DFT results

AuSr2O2Br (space group R-3m, no. 166) was studied in r2SCAN+D3(BJ)-ATM, where its lowest ω_opt(Γ) (< 0 if imaginary) equals 54.09 cm⁻¹, its average ε∞ equals 3.688, its directionally averaged long-wavelength refractive index equals 1.921 and its birefringence (ne − no) equals -0.001.

Within DFT (PBEsol), 8H-zinc(II) sulfide (space group P6_3mc, no. 186) (-3.6% biaxial strain in the (10-10) plane, other dimensions held) is found to have a lowest ω_opt(Γ) (< 0 if imaginary) of 30.25 cm⁻¹.

Within DFT (PBEsol), WS3 (tungsten trisulphide) (space group Im-3, no. 204) is found to have a lowest ω_opt(Γ) (< 0 if imaginary) of 100.0 cm⁻¹.

In4AuNiCa2 (space group Amm2, no. 38) was studied in r2SCAN meta-GGA, where its lowest ω_opt(Γ) (< 0 if imaginary) equals 68.83 cm⁻¹.

Within DFT (PBEsol), SnTi2N (space group R-3m, no. 166) (on the lattice of Ti2GeN) is found to have a lowest ω_opt(Γ) (< 0 if imaginary) of 135.1 cm⁻¹.

Within HSE06 hybrid DFT, CoSc4 (space group I4/m, no. 87) is found to have a lowest ω_opt(Γ) (< 0 if imaginary) of 98.87 cm⁻¹.

Within r2SCAN meta-GGA, Cu4AuZr (space group F-43m, no. 216) (+1.6% biaxial strain in the (111) plane) is found to have a lowest ω_opt(Γ) (< 0 if imaginary) of 97.01 cm⁻¹.

Within r2SCAN meta-GGA, WNb3 (space group Pm-3n, no. 223) (+3.38% shear strain between [001] and [110]) is found to have a lowest ω_opt(Γ) (< 0 if imaginary) of 94.84 cm⁻¹.

Within r2SCAN meta-GGA, Nb2SrCa3O9 (space group P-3m1, no. 164) is found to have a lowest ω_opt(Γ) (< 0 if imaginary) of -233.3 cm⁻¹.

CaHgBr2 (space group R-3m) was studied in DFT (PBEsol), where its lowest ω_opt(Γ) (< 0 if imaginary) equals 15.93 cm⁻¹, its average ε∞ equals 3.602, its directionally averaged long-wavelength refractive index equals 1.898 and its birefringence (ne − no) equals -0.051.

Within PET-OMat-S (machine-learned potential), GaNi2Pd (space group P4/mmm, no. 123) (-0.8% biaxial strain in the (110) plane) is found to have a lowest ω_opt(Γ) (< 0 if imaginary) of 117.2 cm⁻¹.

Within r2SCAN meta-GGA, PbMg2S3 (space group P-3m1, no. 164) (+2% biaxial strain in the (0001) plane) is found to have a lowest ω_opt(Γ) (< 0 if imaginary) of 66.29 cm⁻¹, an average κL at 300 K of 1.757 W/(m·K), an in-plane (⊥ c) lattice thermal conductivity at 300 K of 1.811 W/(m·K), a c-axis κ_lat at 300 K of 1.647 W/(m·K) and a directionally averaged lattice thermal conductivity at 300 K without isotope scattering of 1.764 W/(m·K).

Within MACE-MPA-0 (machine-learned potential), Ru2WNbTa2 (space group Cmmm, no. 65) (at 5 GPa) is found to have a lowest ω_opt(Γ) (< 0 if imaginary) of 97.32 cm⁻¹.

Within DFT (PBEsol), CdAlGaSe3Te (space group P1) is found to have a lowest ω_opt(Γ) (< 0 if imaginary) of 56.73 cm⁻¹, an average ε∞ of 7.650 and a directionally averaged long-wavelength refractive index of 2.766.

Within MACE-MPA-0 (machine-learned potential), Al2RhRu2Ti (space group Cmmm, no. 65) (+2.4% uniaxial strain along [010], other dimensions held) is found to have a lowest ω_opt(Γ) (< 0 if imaginary) of 127.4 cm⁻¹.

Within r2SCAN meta-GGA, baddeleyite-type titania (+3% shear strain between [100] and [010]) is found to have a lowest ω_opt(Γ) (< 0 if imaginary) of 129.5 cm⁻¹, an average ε∞ of 6.882 and a directionally averaged long-wavelength refractive index of 2.623. Experiment gives unstrained TiO2 (anatase, I41/amd) a refractive index of 2.6 (at 589 nm, single listed index). Experiment gives unstrained TiO2 (rutile, P42/mnm) an electronic permittivity of 7.37 (weighted mean over directions).